DFT results

At the HSE06 on r2SCAN geometries level, a Ga atom (bonded to 5 O; to 4 O without the defect; 3.95 Å from the defect) at an O vacancy (charge +2; the missing O was bonded to 2 Ga and 1 Zn; nearest metals Zn at 2.2 Å, Ga at 2.9 Å, Ga at 3.4 Å, Ga at 3.4 Å and Zn at 3.4 Å) in amorphous ternary oxide containing gallium and zinc in a mole ratio of 2 to 1 (remark: such values missed their lab check; a learned potential made the glass; includes a lasting rearrangement of the glass) shows a C_Q (e²qQ/h) of ⁷¹Ga of -16.9 MHz.